h-BN (P63/mmc, No. 194), Si_B–v_N pair, at the measured lattice, charge +1, spin 1/2, about C2 symmetry, nucleus: B with 3 N at 1.42 to 1.45 Å, 2.48 Å from the atom with the most spin, mean of 2 alike by DFT-HSE06 -> CQ(¹¹B) 3.81 MHz, asymmetry of the EFG tensor 0.16, atomic spin population (Voronoi partitioning) 0.005 electrons, l = 0 projected spin population in the atom's PAW sphere 0.002 electrons, spin-up minus spin-down p occupation in the atom's PAW sphere 0.003 electrons